First-principles data

| Crystal | Space group | System | Method | Remark | Result |
|---|---|---|---|---|---|
| Ti6Bi2P | - | (10-10) film, ~12 Å thick, indexed on the ordered crystal's axes | HSE06 | doubtful: the average over energy may be far from the value at the Fermi level itself, and can even change the other way | density of electronic states g(E) within roughly 0.2 eV on either side of the Fermi level 0.417 states/eV per atom |
| monoclinic RhNiCu2(010) surface | C2/m | d_slab = 5.1 Å | PBEsol | - | density of electronic states g(E) within roughly 0.2 eV on either side of the Fermi level 1.405 states/eV per atom; spin polarization near the Fermi level -51.44 %; largest local spin magnetic moment μ_spin 0.569 μ_B |
| hexagonal La3Rh2In3(10-10) surface | P-62m | d_slab = 6.6 Å | HSE06 | doubtful | density of electronic states g(E) within roughly 0.2 eV on either side of the Fermi level 0.664 states/eV per atom |
| Pd4Au4Bi | - | (100) film, ~9 Å thick, indexed on the ordered crystal's axes, outermost Au replaced by Cd | HISS | - | density of electronic states g(E) within roughly 0.2 eV on either side of the Fermi level 0.377 states/eV per atom |